Calculated properties

Formula, Space group, Method, Result
Ag4InLa5, P4/mmm, DFT-r2SCAN, La–Ag nearest-neighbor distance 3.29 angstrom; La–In nearest-neighbor distance 3.41 angstrom
inverse Heusler Fe2GeRh, -, DFT-r2SCAN, dNN(Fe–Fe) 2.55 angstrom; Fe–Ge nearest-neighbor distance 2.55 angstrom; Fe–Rh nearest-neighbor distance 2.55 angstrom
CrRh6Al, P4/mmm, DFT-r2SCAN, dNN(Rh–Rh) 2.65 angstrom; Cr–Rh nearest-neighbor distance 2.66 angstrom; Rh–Al nearest-neighbor distance 2.68 angstrom
MgMnO12V4, P1, r²SCAN+U, V–O nearest-neighbor distance 1.63 angstrom; Mn–O nearest-neighbor distance 1.94 angstrom; Mg–O nearest-neighbor distance 2.01 angstrom
Fr3I8Mn2, R-3m, r²SCAN+U+rVV10, Mn–I nearest-neighbor distance 2.65 angstrom; Fr–I nearest-neighbor distance 3.77 angstrom
B2Co7Y3, R-3m, DFT-r2SCAN, Co–B nearest-neighbor distance 2.04 angstrom; dNN(Co–Co) 2.50 angstrom; Y–Co nearest-neighbor distance 2.93 angstrom
AlO6SnTa, P-31c, DFT-r2SCAN, Al–O nearest-neighbor distance 1.91 angstrom; Ta–O nearest-neighbor distance 1.98 angstrom; Sn–O nearest-neighbor distance 2.09 angstrom
Pt3Y2, C2/m, DFT-r2SCAN, dNN(Pt–Pt) 2.77 angstrom; Y–Pt nearest-neighbor distance 2.81 angstrom
Na2O7SrU2, I4/mmm, r²SCAN+U, U–O nearest-neighbor distance 2.03 angstrom; Na–O nearest-neighbor distance 2.33 angstrom; Sr–O nearest-neighbor distance 2.85 angstrom
Se5Sm2U, Pnma, r²SCAN+rVV10, U–Se nearest-neighbor distance 2.77 angstrom; Sm–Se nearest-neighbor distance 2.97 angstrom
Mn4RuTa, F-43m, DFT-r2SCAN, dNN(Mn–Mn) 2.41 angstrom; Mn–Ru nearest-neighbor distance 2.84 angstrom; Ta–Mn nearest-neighbor distance 2.84 angstrom
Ga2In3NiY3, P-62m, DFT-r2SCAN, In–Ga nearest-neighbor distance 2.78 angstrom; Ni–In nearest-neighbor distance 2.78 angstrom; Y–Ni nearest-neighbor distance 2.92 angstrom
TlAg2AlSe4, I-4, r²SCAN+rVV10, Al–Se nearest-neighbor distance 2.39 angstrom; Ag–Se nearest-neighbor distance 2.62 angstrom; Tl–Se nearest-neighbor distance 2.68 angstrom
MgRh14Ir, P4/mmm, DFT-r2SCAN, dNN(Rh–Rh) 2.67 angstrom; Mg–Rh nearest-neighbor distance 2.69 angstrom; Rh–Ir nearest-neighbor distance 2.69 angstrom
MnNiPtAl, F-43m, DFT-r2SCAN, Mn–Ni nearest-neighbor distance 2.59 angstrom; Mn–Pt nearest-neighbor distance 2.59 angstrom; Ni–Al nearest-neighbor distance 2.59 angstrom
Sr4MgZn3, P4/mmm, DFT-r2SCAN, Sr–Zn nearest-neighbor distance 3.38 angstrom; Sr–Mg nearest-neighbor distance 3.48 angstrom